Computed values

With r2SCAN + T-matrix and Boltzmann transport, we obtain for a substitutional Hf impurity at the Al site (Hf_Al) in 2H-aluminium nitride (charge state +1, free-carrier scattering neglected, defect concentration 1 × 10²⁰ cm⁻³, directionally averaged) (remark: this method missed its lab check on dopants that give free carriers; the defect's scattering is probably a little low) a decrease in the lattice contribution to the thermal conductivity at 300 K of 67 % and an additional thermal resistivity at 300 K of 5.9 m K/kW.

Calculations on gaseous TaBr2 (name: tantalum dibromide) with ωB97X-D3(BJ) (remark: a ground state's spin is unsure) yield a charge on the Ta atom from Hirshfeld population analysis (HPA) of 0.32 e, a Hirshfeld atomic charge of each Br of -0.16 e, a Hirshfeld spin population on the Ta atom of 2.94 and a Hirshfeld ρ_s per Br atom of 0.03.

With HSE06 (partly with r2SCAN force constants) + T-matrix, we obtain for Ti on Si's site in diamond cubic Si [Fd-3m] (neutral) (remark: not checked against measurements; from a small supercell, whose images affect the defect strongly) a ν_res for phonon scattering of 2.8 THz.

Calculations on gaseous CuCl(thf) (name: chloro(tetrahydrofuran)copper) with B2GP-PLYP-D3(BJ)//ωB97X-D3(BJ) (remark: not checked against measurements) yield an electron affinity (adiabatic, anion in loosely held pieces) of 0.10 eV and a vertical detachment energy (VDE) of the anion as a loosely bound fragment complex of 1.71 eV.

Calculations on NaPd3Si2 [Imm2] (r2SCAN-optimized geometry with lattice parameters c < a < b) with LAK yield a specific Sharvin conductance, (111) plane of 0.242 ×10¹⁵ S/m².

Calculations on a regular O atom near the interface of amorphous Al2O3 on β-Ga2O3(-201) (1.0 Å into the amorphous Al2O3 from interface 2, total charge +1, reaction: O-H → H on another O, sought towards the channel's middle) with HISS + transition-state theory with a kT/h prefactor (remark: one path at one site in one model; not checked against measurements) yield a log10 of the ZPE-corrected forward rate constant in s⁻¹ at 125 °C of 3.5, a log10 of the ZPE-corrected forward rate constant in s⁻¹ at 400 °C of 7.6, a log10 k_r (s⁻¹, ZPE-corrected, T = 125 °C) of 6.9 and a log10 k_r (s⁻¹, ZPE-corrected, T = 400 °C) of 9.6.

Calculations on the step from cyclo[C(CHCH)CH(O)CHCHCHCH]* and O* (initial state) to cyclo[C(CHC)CH(O)CHCHCHCH]* and OH* (final state) on the Ru(10-15) facet with harmonic transition-state theory on RPBE//rev-vdW-DF2 yield a log10 of the forward rate constant in s⁻¹ at 200 °C, per site at unit coverages of -1.0, a log10 of the forward rate constant in s⁻¹ at 300 °C, per site at unit coverages of 1.5, a log10 of the forward rate constant in s⁻¹ at 400 °C, per site at unit coverages of 3.2 and a log10 k_b (s⁻¹ per site, unit coverages) at 300 °C of -2.6.

With r²SCAN, we obtain for an O atom (neighbours Ga at 1.85 Å (which has 4 O), Ga at 1.88 Å (4 O), In at 2.09 Å (5 O); 2.36 Å from the defect) at interstitial H (charge 0; as H on metal; nearest metals Ga at 2.0 Å, Ga at 2.7 Å, Ga at 2.8 Å, Ga at 3.0 Å and Ga at 3.1 Å) in amorphous In-Ga-O with In:Ga = 1:2 (remark: a learned potential made the glass; this form is never the stable one in HSE06) a s-like net spin within the atom's PAW radius of 0.005 electrons and a p-projected spin density integrated over the atomic PAW sphere of 0.040 electrons.

Calculations on the reaction MoOCl(g) + e⁻ → MoO⁺(g) + Cl(g) + 2e⁻ with CCSD(T)//ωB97X-D3(BJ) (remark: not checked against measurements; some of this molecule's thresholds have a large triples correction; a ground state's spin is unsure) yield a thermochemical onset at 0 K of 12.16 eV.

Calculations on an In atom (bonded to 6 O; to 7 O without the defect; 2.24 Å from the defect) at an O vacancy (charge +2; the missing O was bonded to 3 In and 1 Zn; nearest metals In at 2.2 Å, In at 2.3 Å, In at 2.6 Å, Zn at 2.7 Å and Ga at 3.1 Å) in amorphous InGaZnO4 (cooled at 3 K/ps) with r²SCAN (remark: not checked against measurements; a learned potential made the glass; without the cell's charged background, about 0.2 eV higher per unit of positive charge; with the core hole its sign may differ) yield an initial-state In 1s binding energy relative to the average for indium in the defect-free film of 0.31 eV and an In 1s binding energy shift in the initial-state approximation, relative to the same atom without the defect of 0.58 eV.

With r2SCAN+rVV10, we obtain for the reaction Si-O + H2O → Si-OH + H-O of one molecule with one Si-O bond in SiO2 (amorphous, Si:OH = 6:1, model formula Si36O75H6) (after reaction at a typical 1.62 Å bond between the Si under attack (4 O neighbors) and the leaving O (2 Si neighbors, bond angle 131°)) (remark: the glass is a bond-switching model) a d(Si–O) between the attacked and leaving atoms of 2.45 Å, an internuclear distance r between the attacked silicon and the oxygen of the attacking molecule of 1.63 Å, an O–H distance (O from the molecule, H the transferred atom) of 2.84 Å and a distance between the leaving O and the transferred H of 0.99 Å.

Calculations on a Cl interstitial defect (Cl_i) in PtAl2 (platinum dialuminide) [Fm-3m] (other low-energy position, Cl in place of a host Al pushed off-site, Cl neighbors Pt ×4 and Al ×4, Cl offset 0.41 Å from the nearest regular Al lattice site) with r²SCAN yield a Cl LVM energy (lowest of 3 modes, fixed host) of 8 meV, an intermediate ħω of the three localized Cl modes in a rigid host lattice of 8 meV and a vibrational quantum hν of Cl in a rigid host (stiffest of three modes) of 31 meV.

Calculations on a Zn atom (neighbours O at 2.04, 2.06, 2.06, 2.15 and 2.17 Å; nearest metal Zn at 2.66 Å) in amorphous In-Zn-O with In:Zn = 1:3 (sample 3, generated by quenching, no defect introduced) with HSE06 ΔSCF on r2SCAN geometries (remark: not checked against measurements; a learned potential made the glass) yield a Zn 2p core-level binding energy shift relative to the Zn average in the defect-free film of 0.22 eV.

Calculations on orthorhombic Pca2₁ HfO2 ((001) film, -2% biaxial strain, homogeneous switching with exchange of the polar and spacer layers) with LDA (remark: the same calculation in r2SCAN+rVV10 missed its lab check; real films switch at far lower fields) yield an intrinsic coercive field for forward switching, from the steepest slope of the energy path of 20.1 MV/cm and an intrinsic coercive field from the maximum slope of the switching path, backward of 20.1 MV/cm.

With RPBE, we obtain for a substitutional Re impurity at the Ti site next to a Ti vacancy defect (Re_Ti–Vac_Ti) in rock-salt titanium(III) nitride [Fm-3m] (ground-state configuration along the migration path) (remark: a rival form or path lies close; not checked against measurements) a lowest principal elastic dipole moment (positive sign: defect expands the lattice) of -4.6 eV, an intermediate eigenvalue of the elastic dipole tensor (positive for lattice expansion) of -4.6 eV and an elastic dipole tensor, max. principal value (> 0 for expansion) of -3.1 eV.

With r²SCAN, we obtain for a substitutional C impurity at the O site (C_O) in beta-gallia [C2/m] (charge -2, at a 4-fold site of O, Cs symmetry, local vibrational mode: the only one, mainly a stretch of Ga-C) (remark: its lab check passed, but had no case like this) a harmonic vibrational frequency of 926 cm-1 and a harmonic frequency with ¹³C substituted for ¹²C at the defect C atom of 894 cm-1.

With HSE06, we obtain for a substitutional Ir impurity at the Al site (Ir_Al) in sapphire (aluminium oxide) (lowest formation energy configuration for each q) (remark: not checked against measurements) an E(+/0) - E_VBM of 2.38 eV, a linear pressure coefficient of ε(+1/0) − E_VBM of 1 meV/GPa and a rate of change with pressure of E_C − E_T for the (+1/0) level of 51 meV/GPa.

With r2SCAN-D4/SMD//B3LYP-D4 with no outer waters, we obtain for the aqueous conversion of [Ru(C5H8NO4)(OH)(H2O)3]⁺ (octahedral, doublet, ligand bound by 1 amine N and 1 carboxyl O, protonated at carboxyl O) to [Ru(C5H8NO4)(OH)(H2O)2]⁺ (octahedral, doublet, ligand bound by 1 amine N and 2 carboxyl O, protonated at carboxyl O) (balanced by liquid water; ligand, in any protonation state: L-glutamate) (remark: not checked against measurements) a change in standard Gibbs free energy at 25 °C of 4.6 kJ mol⁻¹.

With ωB97M-V/C-PCM//B3LYP-D4, we obtain for the aqueous cleavage of the Si-Ge bond of SiH(GeH3)(SiH3)-GeH3 (a cluster model of SiGe) by HF2⁻ (3 further explicit waters, etchant at 1 mol/L, associative path) (remark: this method missed its lab check) a Gibbs free energy of the reactant complex relative to the separated reactants at 25 °C of 42.2 kJ mol⁻¹, a Gibbs free energy of the first transition state (Si-F bond formation) relative to the separated reactants at 25 °C of 65.8 kJ mol⁻¹, a relative Gibbs energy of intermediate 1 (adduct, 25 °C, separated reactants = 0) of 58.3 kJ mol⁻¹, a relative Gibbs energy ΔG of INT2 (bond cleaved, incoming group bound to the central atom, 25 °C, separated reactants as zero) of 85.6 kJ mol⁻¹, a G(TS3, 2 H transfers) − ΣG(isolated reactants) at 25 °C of 103.5 kJ mol⁻¹ and a ΔG(separated reactants → product complex) at 25 °C of -32.8 kJ mol⁻¹.

Calculations on a substitutional Ga impurity at the Cu site (Ga_Cu) in Cu2O (dicopper oxide) [Pn-3m] with r2SCAN with HSE06 band edges (remark: a further charge may be stable) yield a lowest thermodynamically stable charge state of 0.00 e.

Calculations on interstitial F in W [Pm-3n] (under 1 bar of F2, if no compound forms) with r2SCAN+rVV10 on rescaled r2SCAN geometries (remark: not checked against measurements) yield a base-10 logarithm of the solid solubility of fluorine at 100 °C in atoms per matrix atom of -31.0, a base-10 logarithm of the solid solubility of fluorine at 400 °C in atoms per matrix atom of -19.2 and a base-10 logarithm of the solid solubility of fluorine at 800 °C in atoms per matrix atom of -13.6.

With r²SCAN, we obtain for Cu at the Σ3 (111)[1-10] symmetric tilt grain boundary in bcc Mo (most stable site, one solute atom per 0.69 nm²) a r_min(Cu–Mo) measured from the solute of 2.43 Å, a Bader charge of the copper solute of -0.67 e and a Voronoi cell volume of the Cu solute of 14.6 Å3.

Calculations on Be/Zr co-substituted wurtzite AlN with cation-site fractions of 16.7% Be and 16.7% Zr (zero external stress, random alloy modelled by one Al32Be8Zr8N48 SQS) with r2SCAN+rVV10 yield a static dielectric tensor component ε_11 = ε_22 at constant strain (3 ∥ c) of 10.86 and a static dielectric constant parallel to c at constant strain, ε_∥^S of 15.61.

Calculations on an isolated pair of neutral H and Ti atoms (lowest electronic state found, spin-unrestricted) with scalar-relativistic MP2 (remark: unlike r2SCAN's) yield a net number of unpaired electrons at 0.5 Å of 1, a net number of unpaired electrons at 0.6 Å of 1, a net number of unpaired electrons at 0.9 Å of 1, a net number of unpaired electrons at 1 Å of 1, a net number of unpaired electrons at 1.1 Å of 1 and a net number of unpaired electrons at 1.2 Å of 1.

Calculations on an O atom (bonded to 1 In and 2 Ga; 1.71 Å from the defect) at an O vacancy (charge +2; the missing O was bonded to 3 In and 1 Ga; nearest metals Ga at 1.6 Å, In at 2.1 Å, In at 2.5 Å, In at 2.8 Å and In at 3.3 Å) in amorphous mixed oxide of indium, gallium and zinc in the atomic proportions 4:1:1 with LAK on r2SCAN geometries (remark: such values missed their lab check; a learned potential made the glass) yield a C_Q(¹⁷O) of 5.38 MHz.

With ωB97M-V//PBE0-D3(BJ), we obtain for the gas-phase reaction BiH2(NEt2) → BiH2 + NEt2 (remark: not checked against measurements) a bond dissociation energy at 298 K (as an enthalpy) of 152.9 kJ mol⁻¹, a ΔG_rxn at 298 K and 1 bar of 102 kJ mol⁻¹, a ΔG_rxn at 500 K and 1 bar of 67 kJ mol⁻¹ and a ΔG_rxn at 700 K and 1 bar of 34 kJ mol⁻¹.

With HSE06, we obtain for a Si-on-N antisite (Si_N) in beta-trisilicon tetranitride [P63/m] (charge +2, spin 1/2, on the N site with 3 Si at a mean 1.73 Å, about C1 symmetry, nucleus: N with 3 Si at 1.68 to 1.75 Å, 3.03 Å from the atom with the most spin) a ¹⁴N isotropic hyperfine coupling constant of 17.8 MHz, a dipolar hyperfine coupling T of ¹⁴N (A∥ = A_iso + 2T) of 5.14 MHz, an e²Qq/h (¹⁴N) of -1.70 MHz, an EFG asymmetry (V_xx − V_yy)/V_zz of 0.07, a Voronoi spin population of the atom of 0.093 electrons and a spin-up minus spin-down s occupation in the atom's PAW sphere of 0.007 electrons.

Calculations on the 90-degree asymmetric boundary joining the (1 0 1) and (1 1 -2) faces of two MnP-type RhSi grains with RPBE (remark: not checked against measurements) yield an excess energy of the grain boundary per unit area of 0.82 J m-2.

With collision-limit rate theory on ωB97M-V//ωB97X-D3(BJ), we obtain for the homogeneous gas-phase protolytic reaction between RhCl(CO)2 and CH3OH producing Rh(CH3O)(CO)2 and HCl (remark: this method missed its lab check on rates; no saddle was found, and the real rate may be far lower) a log10 k_∞ at 100 °C (upper limit, k_∞ in cm³ molecule⁻¹ s⁻¹) of -21.3, a log10 k_∞ at 200 °C (upper limit, k_∞ in cm³ molecule⁻¹ s⁻¹) of -18.9, a log10 k_∞ at 300 °C (upper limit, k_∞ in cm³ molecule⁻¹ s⁻¹) of -17.3 and a log10 k_∞ at 400 °C (upper limit, k_∞ in cm³ molecule⁻¹ s⁻¹) of -16.2.

With r²SCAN, we obtain for an N dangling bond (backed by two Si) near the interface of nitrided SiO2 on Si0.75Ge0.25(110) strained to Si (Si0.75Ge0.25 side of interface 2, d = 0.2 Å) (remark: one site in one model; shallow levels aren't counted; the defect moves or rebonds away from this site) an energetically favoured charge state with E_F at the top of the Si0.75Ge0.25 valence band of 1 e and a most stable defect charge when the Fermi energy is at the bottom of the Si0.75Ge0.25 conduction band of 0.00 e.

With dielectric-dependent range-separated hybrid r2SCAN, we obtain for an adatom of O on free-standing monolayer 1T-PtS2 (remark: a charge is only barely stable) a most stable charge state for E_F at midgap of 0.00 e, a maximum stable charge state of 1 e and a minimum stable charge state of -1 e.

Calculations on gaseous Ru(allyl)I (name: (allyl)iodoruthenium) with r2SCAN-D4//ωB97X-D3(BJ) (remark: not checked against measurements; a ground state's spin is unsure) yield an adiabatic ionization potential of 7.70 eV.